Relaxed structures from a DFT study of Se on C's site in C (Fd-3m)

They can include metastable forms and reference structures, such as a clean host or a free molecule. Learned potentials proposed many of the starting structures, and made any amorphous part.

A periodic cell (C215Se, charge +2), relaxed in HSE06:
216
Lattice="0 0 10.6793 0 -10.6793 0 10.6793 0 0" pbc="T T T"
C 4.141 -6.811 0.309
C 2.089 -4.759 0.309
C 0.441 -10.238 0.444
C 4.008 -10.24 0.442
C 7.57 -10.24 0.444
C 2.224 -8.473 0.444
C 5.814 -8.483 0.439
C 9.341 -8.459 0.444
C 0.427 -6.675 0.444
C 7.571 -6.678 0.442
C 5.803 -4.894 0.444
C 9.338 -4.892 0.442
C 0.416 -3.086 0.439
C 4.006 -3.097 0.444
C 7.568 -3.11 0.444
C 2.222 -1.329 0.442
C 5.789 -1.331 0.444
C 9.339 -1.329 0.444
C 3.115 -9.357 1.335
C 6.688 -9.358 1.335
C 10.221 -9.358 1.335
C 1.29 -7.61 1.338
C 4.94 -7.61 1.332
C 8.455 -7.568 1.335
Se 3.115 -5.785 1.335
C 6.687 -5.785 1.335
C 10.222 -5.785 1.335
C 1.29 -3.96 1.332
C 4.94 -3.96 1.338
C 8.455 -4.002 1.335
C 3.115 -2.213 1.335
C 6.688 -2.211 1.335
C 10.221 -2.211 1.335
C 1.332 -0.445 1.335
C 4.898 -0.445 1.335
C 8.455 -0.445 1.335
C 2.222 -10.24 2.228
C 5.789 -10.238 2.225
C 9.339 -10.24 2.226
C 0.416 -8.483 2.231
C 4.006 -8.473 2.226
C 7.568 -8.459 2.225
C 5.803 -6.675 2.226
C 9.338 -6.678 2.228
C 0.427 -4.894 2.226
C 7.571 -4.892 2.228
C 2.224 -3.097 2.226
C 5.814 -3.086 2.231
C 9.341 -3.11 2.225
C 0.441 -1.331 2.225
C 4.008 -1.329 2.228
C 7.57 -1.329 2.226
C 2.089 -6.811 2.361
C 4.141 -4.759 2.361
C 1.328 -9.359 3.121
C 4.899 -9.351 3.119
C 8.453 -9.348 3.117
C 6.681 -7.569 3.119
C 10.22 -7.571 3.121
C 8.455 -5.785 3.118
C 6.689 -3.998 3.121
C 10.228 -4 3.119
C 1.331 -2.218 3.119
C 4.901 -2.211 3.121
C 8.456 -2.222 3.117
C 3.115 -0.445 3.118
C 6.678 -0.444 3.117
C 10.231 -0.446 3.117
C 3.112 -7.61 3.16
C 1.29 -5.788 3.16
C 4.94 -5.782 3.16
C 3.118 -3.96 3.16
C 0.44 -10.24 4.01
C 4.006 -10.238 4.009
C 7.565 -10.235 4.007
C 2.219 -8.483 4.033
C 5.787 -8.457 4.007
C 9.339 -8.46 4.01
C 0.416 -6.681 4.033
C 4.006 -6.675 4.023
C 7.568 -6.675 4.009
C 2.224 -4.894 4.023
C 5.814 -4.888 4.033
C 9.341 -4.894 4.009
C 0.443 -3.113 4.007
C 4.011 -3.086 4.033
C 7.571 -3.11 4.01
C 2.224 -1.331 4.009
C 5.79 -1.329 4.01
C 9.344 -1.335 4.007
C 3.115 -9.358 4.908
C 6.676 -9.346 4.896
C 10.232 -9.347 4.898
C 1.328 -7.571 4.909
C 4.899 -7.569 4.901
C 8.453 -7.567 4.898
C 3.115 -5.785 4.907
C 6.688 -5.784 4.908
C 10.221 -5.785 4.908
C 1.331 -4 4.901
C 4.901 -3.998 4.909
C 8.456 -4.002 4.898
C 3.115 -2.211 4.908
C 6.678 -2.222 4.898
C 10.233 -2.223 4.896
C 1.332 -0.446 4.898
C 4.897 -0.444 4.898
C 8.455 -0.445 4.896
C 2.224 -10.24 5.79
C 5.787 -10.235 5.785
C 9.343 -10.236 5.786
C 0.44 -8.46 5.791
C 4.006 -8.459 5.788
C 7.565 -8.457 5.785
C 2.222 -6.678 5.791
C 5.789 -6.675 5.788
C 9.339 -6.676 5.79
C 0.441 -4.894 5.788
C 4.008 -4.892 5.791
C 7.57 -4.894 5.79
C 2.224 -3.11 5.788
C 5.79 -3.11 5.791
C 9.344 -3.113 5.785
C 0.443 -1.335 5.785
C 4.006 -1.329 5.79
C 7.566 -1.334 5.786
C 1.332 -9.348 6.676
C 4.897 -9.348 6.673
C 8.455 -9.346 6.675
C 3.115 -7.568 6.675
C 6.678 -7.567 6.673
C 10.231 -7.567 6.676
C 1.332 -5.785 6.675
C 4.898 -5.785 6.675
C 8.455 -5.785 6.675
C 3.115 -4.002 6.675
C 6.678 -4.002 6.676
C 10.231 -4.002 6.673
C 1.332 -2.222 6.673
C 4.897 -2.222 6.676
C 8.455 -2.223 6.675
C 3.115 -0.445 6.675
C 6.676 -0.445 6.675
C 10.233 -0.445 6.675
C 0.443 -10.235 7.564
C 4.006 -10.24 7.559
C 7.566 -10.236 7.563
C 2.224 -8.459 7.561
C 5.79 -8.46 7.558
C 9.344 -8.457 7.564
C 0.441 -6.675 7.561
C 4.008 -6.678 7.558
C 7.57 -6.676 7.559
C 2.222 -4.892 7.558
C 5.789 -4.894 7.561
C 9.339 -4.894 7.559
C 0.44 -3.11 7.558
C 4.006 -3.11 7.561
C 7.565 -3.113 7.564
C 2.224 -1.329 7.559
C 5.787 -1.335 7.564
C 9.343 -1.334 7.563
C 3.115 -9.358 8.441
C 1.331 -7.569 8.448
C 4.901 -7.571 8.44
C 3.115 -5.785 8.442
C 6.688 -5.785 8.441
C 10.221 -5.784 8.441
C 1.328 -3.998 8.44
C 4.899 -4 8.448
C 3.115 -2.211 8.441
C 6.678 -9.347 8.451
C 10.233 -9.346 8.453
C 8.456 -7.567 8.451
C 8.453 -4.002 8.451
C 6.676 -2.223 8.453
C 10.232 -2.222 8.451
C 1.332 -0.444 8.451
C 4.897 -0.446 8.451
C 8.455 -0.445 8.453
C 2.224 -10.238 9.34
C 5.79 -10.24 9.339
C 9.344 -10.235 9.342
C 0.443 -8.457 9.342
C 4.011 -8.483 9.316
C 7.571 -8.46 9.339
C 2.224 -6.675 9.326
C 5.814 -6.681 9.316
C 9.341 -6.675 9.34
C 0.416 -4.888 9.316
C 4.006 -4.894 9.326
C 7.568 -4.894 9.34
C 2.219 -3.086 9.316
C 5.787 -3.113 9.342
C 9.339 -3.11 9.339
C 0.44 -1.329 9.339
C 4.006 -1.331 9.34
C 7.565 -1.335 9.342
C 1.331 -9.351 10.23
C 4.901 -9.359 10.228
C 8.456 -9.348 10.232
C 3.118 -7.61 10.189
C 6.689 -7.571 10.228
C 10.228 -7.569 10.23
C 1.29 -5.782 10.189
C 4.94 -5.788 10.189
C 8.455 -5.785 10.231
C 3.112 -3.96 10.189
C 6.681 -4 10.23
C 10.22 -3.998 10.228
C 1.328 -2.211 10.228
C 4.899 -2.218 10.23
C 8.453 -2.222 10.232
C 3.115 -0.445 10.231
C 6.678 -0.446 10.232
C 10.231 -0.444 10.232

A periodic cell (C215Se, charge +2), relaxed in HSE06:
216
Lattice="0 0 10.6793 0 -10.6793 0 10.6793 0 0" pbc="T T T"
C 4.141 -6.811 0.308
C 2.09 -4.759 0.308
C 0.441 -10.239 0.443
C 4.008 -10.241 0.441
C 7.571 -10.241 0.443
C 2.225 -8.473 0.443
C 5.814 -8.484 0.438
C 9.341 -8.46 0.443
C 0.428 -6.676 0.443
C 7.571 -6.678 0.441
C 5.803 -4.895 0.443
C 9.339 -4.892 0.441
C 0.417 -3.087 0.438
C 4.006 -3.097 0.443
C 7.569 -3.111 0.443
C 2.223 -1.33 0.441
C 5.79 -1.332 0.443
C 9.339 -1.33 0.443
C 3.116 -9.357 1.334
C 6.689 -9.359 1.334
C 10.222 -9.359 1.334
C 1.291 -7.61 1.337
C 4.94 -7.61 1.331
C 8.455 -7.568 1.334
Se 3.116 -5.785 1.334
C 6.687 -5.785 1.334
C 10.223 -5.785 1.334
C 1.291 -3.96 1.331
C 4.941 -3.96 1.337
C 8.455 -4.002 1.334
C 3.116 -2.213 1.334
C 6.689 -2.212 1.334
C 10.222 -2.212 1.334
C 1.332 -0.446 1.334
C 4.899 -0.446 1.334
C 8.455 -0.446 1.334
C 2.223 -10.241 2.227
C 5.79 -10.239 2.225
C 9.339 -10.241 2.225
C 0.417 -8.484 2.23
C 4.006 -8.473 2.225
C 7.569 -8.46 2.225
C 5.803 -6.676 2.225
C 9.339 -6.678 2.227
C 0.428 -4.895 2.225
C 7.571 -4.892 2.227
C 2.225 -3.097 2.225
C 5.814 -3.087 2.23
C 9.341 -3.111 2.225
C 0.441 -1.332 2.225
C 4.008 -1.33 2.227
C 7.571 -1.33 2.225
C 2.09 -6.811 2.36
C 4.141 -4.759 2.36
C 1.329 -9.359 3.121
C 4.9 -9.352 3.118
C 8.454 -9.348 3.117
C 6.682 -7.57 3.118
C 10.221 -7.572 3.121
C 8.455 -5.785 3.117
C 6.689 -3.999 3.121
C 10.228 -4.001 3.118
C 1.331 -2.219 3.118
C 4.902 -2.211 3.121
C 8.456 -2.222 3.117
C 3.116 -0.446 3.117
C 6.679 -0.444 3.117
C 10.232 -0.447 3.117
C 3.112 -7.61 3.159
C 1.291 -5.788 3.159
C 4.94 -5.782 3.159
C 3.119 -3.96 3.159
C 0.441 -10.241 4.009
C 4.006 -10.239 4.008
C 7.566 -10.235 4.006
C 2.219 -8.484 4.033
C 5.787 -8.457 4.006
C 9.339 -8.46 4.009
C 0.417 -6.682 4.033
C 4.006 -6.676 4.022
C 7.569 -6.676 4.008
C 2.225 -4.895 4.022
C 5.814 -4.889 4.033
C 9.341 -4.895 4.008
C 0.444 -3.113 4.006
C 4.012 -3.087 4.033
C 7.571 -3.11 4.009
C 2.225 -1.332 4.008
C 5.79 -1.33 4.009
C 9.345 -1.335 4.006
C 3.115 -9.359 4.907
C 6.677 -9.347 4.895
C 10.232 -9.348 4.897
C 1.329 -7.572 4.908
C 4.9 -7.57 4.901
C 8.454 -7.568 4.897
C 3.116 -5.785 4.906
C 6.689 -5.785 4.907
C 10.222 -5.786 4.907
C 1.331 -4.001 4.901
C 4.902 -3.999 4.908
C 8.456 -4.003 4.897
C 3.116 -2.212 4.907
C 6.678 -2.223 4.897
C 10.233 -2.224 4.895
C 1.333 -0.447 4.897
C 4.898 -0.444 4.897
C 8.455 -0.446 4.895
C 2.224 -10.241 5.79
C 5.787 -10.235 5.784
C 9.344 -10.236 5.785
C 0.441 -8.46 5.79
C 4.006 -8.46 5.788
C 7.566 -8.457 5.784
C 2.223 -6.678 5.79
C 5.79 -6.676 5.788
C 9.339 -6.676 5.79
C 0.441 -4.895 5.788
C 4.008 -4.892 5.79
C 7.571 -4.894 5.79
C 2.225 -3.111 5.788
C 5.79 -3.11 5.79
C 9.345 -3.113 5.784
C 0.444 -1.335 5.784
C 4.007 -1.33 5.79
C 7.567 -1.334 5.785
C 1.333 -9.348 6.675
C 4.898 -9.348 6.672
C 8.455 -9.347 6.674
C 3.116 -7.568 6.674
C 6.679 -7.568 6.672
C 10.232 -7.568 6.675
C 1.332 -5.785 6.674
C 4.899 -5.785 6.674
C 8.455 -5.785 6.674
C 3.116 -4.002 6.674
C 6.679 -4.003 6.675
C 10.232 -4.003 6.672
C 1.333 -2.222 6.672
C 4.898 -2.222 6.675
C 8.455 -2.224 6.674
C 3.116 -0.446 6.674
C 6.677 -0.446 6.674
C 10.233 -0.446 6.674
C 0.444 -10.235 7.563
C 4.007 -10.241 7.558
C 7.567 -10.236 7.562
C 2.225 -8.46 7.56
C 5.79 -8.46 7.558
C 9.345 -8.457 7.563
C 0.441 -6.676 7.56
C 4.008 -6.678 7.558
C 7.571 -6.676 7.558
C 2.223 -4.892 7.558
C 5.79 -4.895 7.56
C 9.339 -4.894 7.558
C 0.441 -3.11 7.558
C 4.006 -3.111 7.56
C 7.566 -3.113 7.563
C 2.224 -1.33 7.558
C 5.787 -1.335 7.563
C 9.344 -1.334 7.562
C 3.116 -9.359 8.44
C 1.331 -7.57 8.447
C 4.902 -7.572 8.44
C 3.116 -5.785 8.442
C 6.689 -5.786 8.44
C 10.222 -5.785 8.44
C 1.329 -3.999 8.44
C 4.9 -4.001 8.447
C 3.115 -2.212 8.44
C 6.678 -9.348 8.451
C 10.233 -9.347 8.452
C 8.456 -7.568 8.45
C 8.454 -4.003 8.45
C 6.677 -2.224 8.452
C 10.232 -2.223 8.451
C 1.333 -0.444 8.45
C 4.898 -0.447 8.45
C 8.455 -0.446 8.452
C 2.225 -10.239 9.339
C 5.79 -10.241 9.339
C 9.345 -10.235 9.342
C 0.444 -8.457 9.342
C 4.012 -8.484 9.315
C 7.571 -8.46 9.339
C 2.225 -6.676 9.326
C 5.814 -6.682 9.315
C 9.341 -6.676 9.339
C 0.417 -4.889 9.315
C 4.006 -4.895 9.326
C 7.569 -4.895 9.339
C 2.219 -3.087 9.315
C 5.787 -3.113 9.342
C 9.339 -3.11 9.339
C 0.441 -1.33 9.339
C 4.006 -1.332 9.339
C 7.566 -1.335 9.342
C 1.331 -9.352 10.229
C 4.902 -9.359 10.227
C 8.456 -9.348 10.231
C 3.119 -7.61 10.188
C 6.689 -7.572 10.227
C 10.228 -7.57 10.229
C 1.291 -5.782 10.188
C 4.94 -5.788 10.188
C 8.455 -5.785 10.23
C 3.112 -3.96 10.188
C 6.682 -4.001 10.229
C 10.221 -3.999 10.227
C 1.329 -2.211 10.227
C 4.9 -2.219 10.229
C 8.454 -2.222 10.231
C 3.116 -0.446 10.23
C 6.679 -0.447 10.231
C 10.232 -0.444 10.231

A periodic cell (C215Se, charge +1, net moment 1 μB), relaxed in HSE06:
216
Lattice="0 0 10.6793 0 -10.6793 0 10.6793 0 0" pbc="T T T"
C 2.075 -4.745 0.231
C 0.439 -10.241 0.442
C 4.007 -10.239 0.442
C 7.567 -10.236 0.443
C 2.22 -8.474 0.445
C 5.8 -8.47 0.445
C 9.339 -8.461 0.443
C 4.091 -6.761 0.358
C 0.43 -6.679 0.44
C 7.569 -6.676 0.442
C 5.804 -4.889 0.445
C 9.34 -4.894 0.438
C 0.413 -3.082 0.429
C 4.009 -3.1 0.44
C 7.571 -3.109 0.442
C 2.224 -1.331 0.438
C 5.791 -1.33 0.443
C 9.337 -1.328 0.441
C 3.114 -9.357 1.335
C 6.682 -9.352 1.335
C 10.215 -9.366 1.334
C 1.285 -7.631 1.343
C 4.919 -7.589 1.338
C 8.454 -7.569 1.334
C 6.687 -5.784 1.335
C 10.226 -5.79 1.329
C 1.294 -3.964 1.298
C 4.962 -3.955 1.343
C 8.458 -4.003 1.332
C 3.12 -2.217 1.329
C 6.696 -2.206 1.334
C 10.221 -2.212 1.328
C 1.333 -0.448 1.332
C 4.899 -0.444 1.334
C 8.453 -0.444 1.333
Se 3.025 -5.695 1.424
C 2.222 -10.244 2.227
C 5.79 -10.238 2.225
C 9.337 -10.245 2.224
C 0.407 -8.496 2.228
C 4.003 -8.474 2.229
C 7.568 -8.459 2.225
C 5.804 -6.673 2.229
C 9.34 -6.681 2.225
C 0.441 -4.907 2.212
C 7.574 -4.892 2.227
C 2.237 -3.111 2.212
C 5.827 -3.076 2.228
C 9.347 -3.114 2.221
C 0.444 -1.337 2.221
C 4.011 -1.331 2.225
C 7.575 -1.327 2.224
C 2.075 -6.888 2.374
C 4.219 -4.745 2.374
C 1.326 -9.367 3.123
C 4.899 -9.353 3.118
C 8.453 -9.351 3.116
C 6.683 -7.569 3.118
C 10.218 -7.578 3.121
C 8.458 -5.787 3.116
C 6.697 -3.996 3.123
C 10.238 -4.009 3.11
C 1.339 -2.229 3.11
C 4.909 -2.208 3.121
C 8.461 -2.223 3.115
C 10.233 -0.452 3.115
C 3.117 -0.448 3.116
C 6.681 -0.443 3.116
C 3.105 -7.632 3.164
C 1.294 -5.82 3.155
C 4.962 -5.775 3.164
C 3.151 -3.964 3.155
C 0.441 -10.247 4.008
C 4.007 -10.241 4.009
C 7.566 -10.236 4.006
C 2.221 -8.496 4.042
C 5.788 -8.457 4.006
C 9.337 -8.463 4.009
C 0.413 -6.69 4.036
C 4.009 -6.679 4.019
C 7.571 -6.677 4.009
C 2.237 -4.907 4.008
C 5.827 -4.891 4.042
C 9.347 -4.898 4.005
C 0.451 -3.121 3.998
C 4.02 -3.082 4.036
C 7.577 -3.11 4.008
C 2.228 -1.337 4.005
C 5.794 -1.328 4.009
C 9.348 -1.338 4.004
C 3.114 -9.366 4.913
C 10.232 -9.351 4.896
C 6.677 -9.346 4.896
C 1.328 -7.578 4.91
C 4.9 -7.57 4.9
C 8.453 -7.569 4.898
C 3.12 -5.79 4.902
C 6.696 -5.784 4.913
C 10.221 -5.791 4.907
C 1.339 -4.009 4.89
C 4.909 -3.998 4.91
C 8.461 -4.004 4.895
C 3.121 -2.212 4.907
C 6.681 -2.222 4.896
C 10.238 -2.228 4.89
C 1.334 -0.452 4.895
C 4.9 -0.444 4.898
C 8.457 -0.447 4.894
C 2.225 -10.245 5.791
C 5.787 -10.234 5.786
C 9.344 -10.238 5.785
C 0.44 -8.463 5.791
C 4.006 -8.461 5.789
C 7.564 -8.457 5.786
C 2.224 -6.681 5.788
C 5.791 -6.676 5.789
C 9.337 -6.678 5.791
C 0.444 -4.898 5.782
C 4.011 -4.894 5.788
C 7.575 -4.895 5.791
C 2.228 -3.114 5.782
C 5.794 -3.11 5.791
C 9.348 -3.115 5.78
C 0.445 -1.338 5.78
C 4.008 -1.328 5.791
C 7.568 -1.334 5.785
C 1.333 -9.351 6.676
C 4.897 -9.346 6.676
C 8.454 -9.347 6.674
C 3.115 -7.569 6.674
C 6.676 -7.567 6.676
C 10.23 -7.569 6.675
C 1.333 -5.787 6.67
C 4.899 -5.785 6.674
C 8.453 -5.785 6.675
C 3.117 -4.003 6.67
C 6.681 -4.002 6.676
C 10.233 -4.004 6.667
C 1.334 -2.223 6.667
C 4.9 -2.221 6.675
C 8.457 -2.224 6.672
C 3.116 -0.444 6.675
C 6.677 -0.445 6.674
C 10.234 -0.447 6.672
C 0.443 -10.236 7.562
C 4.006 -10.236 7.562
C 7.565 -10.235 7.563
C 2.224 -8.459 7.561
C 5.787 -8.457 7.563
C 9.342 -8.457 7.564
C 0.439 -6.677 7.557
C 4.007 -6.676 7.559
C 7.567 -6.675 7.562
C 2.222 -4.892 7.554
C 5.79 -4.893 7.561
C 9.337 -4.895 7.553
C 0.441 -3.11 7.551
C 4.007 -3.109 7.557
C 7.566 -3.113 7.562
C 2.225 -1.327 7.553
C 5.787 -1.333 7.564
C 9.344 -1.334 7.56
C 3.114 -9.352 8.446
C 1.331 -7.569 8.445
C 4.897 -7.566 8.448
C 3.114 -5.784 8.441
C 6.682 -5.784 8.446
C 10.215 -5.784 8.432
C 1.326 -3.996 8.431
C 4.899 -4.001 8.445
C 8.453 -4.002 8.447
C 3.114 -2.206 8.432
C 10.232 -2.222 8.447
C 1.333 -0.443 8.447
C 6.675 -9.345 8.453
C 10.232 -9.346 8.452
C 8.453 -7.567 8.452
C 6.677 -2.223 8.452
C 4.897 -0.443 8.452
C 8.454 -0.445 8.451
C 2.224 -10.238 9.339
C 5.787 -10.235 9.342
C 9.342 -10.234 9.341
C 0.443 -8.457 9.341
C 4.004 -8.47 9.328
C 7.565 -8.457 9.342
C 2.22 -6.673 9.324
C 5.8 -6.674 9.328
C 9.339 -6.676 9.337
C 0.407 -4.891 9.302
C 4.003 -4.889 9.324
C 7.568 -4.893 9.339
C 2.221 -3.076 9.302
C 5.788 -3.113 9.341
C 9.337 -3.11 9.335
C 0.44 -1.328 9.335
C 4.006 -1.33 9.337
C 7.564 -1.333 9.341
C 1.331 -9.353 10.229
C 4.897 -9.35 10.232
C 8.453 -9.346 10.231
C 3.111 -7.589 10.21
C 6.68 -7.566 10.232
C 10.228 -7.57 10.228
C 1.285 -5.775 10.167
C 4.919 -5.781 10.21
C 8.454 -5.785 10.229
C 3.105 -3.955 10.167
C 6.683 -4.001 10.229
C 10.218 -3.998 10.22
C 1.328 -2.208 10.22
C 4.9 -2.219 10.228
C 8.453 -2.221 10.229
C 3.115 -0.444 10.229
C 6.676 -0.443 10.231
C 10.23 -0.444 10.229

A periodic cell (C215Se), relaxed in HSE06:
216
Lattice="0 0 10.6793 0 -10.6793 0 10.6793 0 0" pbc="T T T"
C 1.936 -4.778 0.156
C 0.444 -10.234 0.441
C 4.003 -10.236 0.446
C 7.562 -10.236 0.446
C 2.224 -8.45 0.442
C 5.799 -8.462 0.448
C 9.337 -8.459 0.439
C 0.411 -6.673 0.417
C 4.095 -6.746 0.354
C 7.568 -6.675 0.446
C 9.33 -4.89 0.432
C 0.396 -3.085 0.418
C 7.566 -3.108 0.447
C 2.221 -1.341 0.44
C 9.334 -1.323 0.441
C 5.801 -4.895 0.465
C 3.982 -3.151 0.467
C 5.781 -1.34 0.451
C 3.115 -9.342 1.334
C 6.681 -9.349 1.337
C 10.229 -9.348 1.331
C 1.31 -7.572 1.328
C 4.92 -7.573 1.34
C 8.455 -7.568 1.334
C 6.691 -5.785 1.347
C 10.219 -5.785 1.321
Se 3.116 -5.565 1.333
C 1.263 -3.98 1.265
C 8.455 -4 1.334
C 3.115 -2.241 1.334
C 6.694 -2.208 1.345
C 10.216 -2.208 1.323
C 1.336 -0.448 1.33
C 4.894 -0.448 1.338
C 8.455 -0.437 1.334
C 4.967 -3.98 1.403
C 2.227 -10.236 2.222
C 5.787 -10.234 2.227
C 9.348 -10.236 2.222
C 0.432 -8.462 2.219
C 4.007 -8.45 2.225
C 7.573 -8.459 2.228
C 9.342 -6.675 2.222
C 0.43 -4.894 2.202
C 7.579 -4.89 2.236
C 2.248 -3.151 2.201
C 5.834 -3.085 2.25
C 9.344 -3.108 2.22
C 0.449 -1.34 2.216
C 4.009 -1.341 2.228
C 7.576 -1.323 2.227
C 2.136 -6.745 2.313
C 5.819 -6.673 2.251
C 4.293 -4.778 2.513
C 1.337 -9.345 3.112
C 4.899 -9.342 3.117
C 8.461 -9.346 3.115
C 3.122 -7.572 3.139
C 6.694 -7.57 3.125
C 10.231 -7.563 3.114
C 1.31 -5.78 3.139
C 8.463 -5.784 3.119
C 6.713 -3.997 3.145
C 10.235 -4.002 3.107
C 1.346 -2.243 3.103
C 4.913 -2.212 3.132
C 8.463 -2.217 3.117
C 3.119 -0.448 3.113
C 6.681 -0.439 3.119
C 10.242 -0.447 3.11
C 5.012 -5.781 3.231
C 3.184 -3.98 3.186
C 0.449 -10.235 4
C 4.008 -10.234 4.005
C 7.57 -10.232 4.007
C 2.23 -8.462 4.017
C 5.793 -8.455 4.011
C 9.348 -8.456 4.004
C 0.428 -6.67 4.021
C 4.032 -6.673 4.038
C 7.582 -6.675 4.018
C 2.247 -4.894 4.019
C 9.349 -4.892 4.005
C 0.453 -3.118 3.996
C 7.585 -3.106 4.017
C 2.233 -1.34 4
C 5.795 -1.325 4.013
C 9.353 -1.332 4.002
C 5.869 -4.899 4.087
C 4.031 -3.085 4.053
C 3.118 -9.348 4.899
C 6.68 -9.344 4.898
C 10.238 -9.346 4.89
C 1.335 -7.563 4.897
C 4.906 -7.57 4.912
C 8.462 -7.567 4.897
C 3.128 -5.785 4.91
C 6.722 -5.783 4.941
C 10.229 -5.783 4.9
C 1.342 -4.002 4.893
C 4.927 -3.997 4.932
C 8.467 -3.999 4.901
C 3.126 -2.208 4.912
C 6.685 -2.219 4.903
C 10.24 -2.223 4.888
C 1.339 -0.447 4.887
C 4.9 -0.439 4.9
C 8.46 -0.443 4.894
C 2.227 -10.236 5.781
C 5.788 -10.232 5.789
C 9.347 -10.233 5.782
C 0.445 -8.456 5.78
C 4.01 -8.459 5.791
C 7.568 -8.455 5.787
C 2.227 -6.675 5.786
C 5.799 -6.675 5.801
C 9.343 -6.674 5.785
C 0.444 -4.892 5.779
C 4.017 -4.89 5.798
C 7.586 -4.893 5.805
C 2.229 -3.108 5.784
C 5.799 -3.106 5.804
C 9.349 -3.11 5.78
C 0.447 -1.332 5.776
C 4.008 -1.323 5.794
C 7.569 -1.33 5.788
C 1.334 -9.346 6.667
C 4.897 -9.346 6.68
C 8.455 -9.345 6.673
C 3.115 -7.568 6.673
C 6.679 -7.567 6.681
C 10.231 -7.567 6.666
C 1.33 -5.784 6.665
C 4.9 -5.784 6.682
C 8.455 -5.782 6.673
C 3.115 -4 6.674
C 6.683 -3.999 6.685
C 10.227 -3.999 6.662
C 1.332 -2.217 6.665
C 4.899 -2.217 6.682
C 8.455 -2.221 6.673
C 3.115 -0.437 6.673
C 6.676 -0.443 6.678
C 10.234 -0.443 6.669
C 0.431 -6.675 7.546
C 2.213 -4.89 7.549
C 9.324 -4.893 7.542
C 0.432 -3.106 7.543
C 0.442 -10.232 7.558
C 4.003 -10.236 7.566
C 7.563 -10.233 7.565
C 2.221 -8.459 7.556
C 5.786 -8.456 7.567
C 9.342 -8.455 7.56
C 4.003 -6.675 7.561
C 7.567 -6.674 7.561
C 5.786 -4.892 7.568
C 4.002 -3.108 7.563
C 7.561 -3.11 7.567
C 2.222 -1.323 7.553
C 5.783 -1.332 7.571
C 9.341 -1.33 7.559
C 3.112 -9.349 8.448
C 10.23 -9.344 8.448
C 1.324 -7.57 8.434
C 4.895 -7.564 8.449
C 8.447 -7.567 8.45
C 3.102 -5.785 8.437
C 6.681 -5.783 8.447
C 10.188 -5.783 8.406
C 1.304 -3.997 8.415
C 8.443 -3.999 8.446
C 3.104 -2.208 8.435
C 10.225 -2.219 8.444
C 1.33 -0.439 8.447
C 6.672 -9.346 8.457
C 4.888 -4.003 8.454
C 6.669 -2.223 8.459
C 4.892 -0.447 8.46
C 8.45 -0.443 8.453
C 2.222 -10.234 9.342
C 5.781 -10.235 9.347
C 9.339 -10.232 9.34
C 0.438 -8.455 9.336
C 4.001 -8.462 9.33
C 7.562 -8.456 9.343
C 2.198 -6.673 9.309
C 5.802 -6.67 9.326
C 9.327 -6.675 9.329
C 0.362 -4.899 9.26
C 3.984 -4.895 9.328
C 7.56 -4.892 9.342
C 2.199 -3.085 9.294
C 9.324 -3.106 9.33
C 0.435 -1.325 9.333
C 3.998 -1.34 9.347
C 7.557 -1.332 9.345
C 5.777 -3.118 9.351
C 1.218 -5.781 10.117
C 1.332 -9.342 10.23
C 4.893 -9.346 10.235
C 8.449 -9.346 10.232
C 3.109 -7.573 10.208
C 6.679 -7.564 10.233
C 10.216 -7.57 10.222
C 4.921 -5.78 10.208
C 8.447 -5.784 10.228
C 3.046 -3.98 10.162
C 6.675 -4.003 10.24
C 10.196 -3.997 10.202
C 1.317 -2.212 10.215
C 4.884 -2.243 10.244
C 8.446 -2.217 10.23
C 3.111 -0.448 10.234
C 6.668 -0.447 10.237
C 10.229 -0.439 10.228
